DFT results

When the elementary step CH₃N(CH₃)CH₂CHN(CH₂)CH₃* → CH₃N(CH₃)CH₂CHN(CH)CH₃* + H* at the Al/Co-terminated (110) surface of CoAl is calculated with r2SCAN+rVV10//rev-vdW-DF2 (remark: the same calculation in rev-vdW-DF2 missed its lab check; the slab's lower magnetic state isn't used), the activation barrier from the adsorbed reactant is 0.39 eV.
We ran RPBE//rev-vdW-DF2 on the reaction Ru(C6H6)(chd)* → Ru(chd)* + C6H6* on Ru(0001) precovered with 7.5 NH per nm² (1.59 nm² cell, chd: 1,3-cyclohexadiene) (remark: the path may rise further; only an estimate, as no saddle converged; the reactant is unbound in this method, so this means little) and found that its activation barrier from the adsorbed reactant is 2.03 eV.
When the decomposition of surface-bound BHBr₂ to surface-bound BBr₂ and hydrogen adatom on W(110) is calculated with optB88-vdW//rev-vdW-DF2 (remark: the same calculation in rev-vdW-DF2 missed its lab check), the activation barrier from the adsorbed reactant is 0.52 eV and the energy of the transition state relative to the gas-phase reactant is -2.17 eV.
We ran optB88-vdW//rev-vdW-DF2 on the reaction Al(C2H5)Br* → Al(C2H5)* + Br* on Al-terminated Al3Ta(110) (remark: the same calculation in rev-vdW-DF2 missed its lab check; the saddle has no imaginary mode on a rigid slab) and found that its activation barrier from the adsorbed reactant is 0.42 eV.
We ran rev-vdW-DF2 on CHCHC* dissociation into C₂H₂* and C* on the Ni/Si-terminated NiSi(111) surface (remark: this method missed its lab check; the surface itself rearranges; a much lower path may exist) and found that its activation barrier from the adsorbed reactant is 1.79 eV.
When the decomposition of surface-bound AlH₃Cl to surface-bound AlH₂Cl and hydrogen adatom on Cu(111) is calculated with r2SCAN+rVV10//rev-vdW-DF2 (remark: the same calculation in rev-vdW-DF2 missed its lab check), the activation barrier from the adsorbed reactant is 0.07 eV.
When the decomposition of surface-bound CH₃NH to surface-bound CH₂NH and hydrogen adatom on Mo(110) is calculated with r2SCAN+rVV10//rev-vdW-DF2 (remark: the same calculation in rev-vdW-DF2 missed its lab check), the activation barrier from the adsorbed reactant is 0.64 eV.
We ran optB88-vdW//rev-vdW-DF2 on the dissociation step *CH₃C(CH)O → *CH₃CO + *CH on the (111) facet of Ir (remark: the same calculation in rev-vdW-DF2 missed its lab check) and found that its activation barrier from the adsorbed reactant is 0.69 eV.
When the elementary step CH₂C* → CHC* + H* at the N/Ti-terminated (100) surface of TiN is calculated with rev-vdW-DF2 (remark: this method missed its lab check), the activation barrier from the adsorbed reactant is 1.64 eV.
We ran optB88-vdW//rev-vdW-DF2 on the reaction TaNF3* → TaNF2* + F* on N-terminated ε-TaN(10-11) (remark: the same calculation in rev-vdW-DF2 missed its lab check) and found that its activation barrier from the adsorbed reactant is 0.46 eV.
We ran RPBE//rev-vdW-DF2 on H loss from adsorbed Mo(NH₃)F₂ to give Mo(NH₂)F₂* and H* on β-Mo₂N(001) with Mo/N termination and found that its activation barrier from the adsorbed reactant is 1.13 eV.
When the reaction SiH4* → SiH3* + H* on Si-terminated Mo3Si(110) is calculated with RPBE//rev-vdW-DF2 (remark: the top lies below the separated reactants or products), the activation barrier from the adsorbed reactant is 0.20 eV and the energy of the transition state relative to the gas-phase reactant is -0.63 eV.
We ran rev-vdW-DF2 on the reaction Rh(C2H4)(acac)* → Rh(acac)* + C2H4* on Rh(111) (acac: acetylacetonate) (remark: this method missed its lab check; the saddle has no imaginary mode on a rigid slab) and found that its activation barrier from the adsorbed reactant is 0.27 eV.
When the reaction MoH(Cp)* → Mo(Cp)* + H* on Si-terminated tetragonal MoSi2(112) is calculated with RPBE//rev-vdW-DF2, the activation barrier from the adsorbed reactant is 0.07 eV.
We ran optB88-vdW//rev-vdW-DF2 on the decomposition of adsorbed cyclo[C(CH₂CH₃)(SiH₂)CHCHCHCH] to surface-bound ethylcyclopentadienyl and SiH₂ on the silicon-terminated (011) face of IrSi (lattice constants b < a < c) (remark: the same calculation in rev-vdW-DF2 missed its lab check) and found that its activation barrier from the adsorbed reactant is 1.04 eV.
When H atom transfer from adsorbed AlH₃ to the Al-terminated θ-CuAl₂(001) surface, leaving AlH₂* is calculated with r2SCAN+rVV10//rev-vdW-DF2 (remark: the same calculation in rev-vdW-DF2 missed its lab check; the saddle is mainly another motion than the bond's breaking), the activation barrier from the adsorbed reactant is 0.46 eV and the energy of the transition state relative to the gas-phase reactant is -1.77 eV.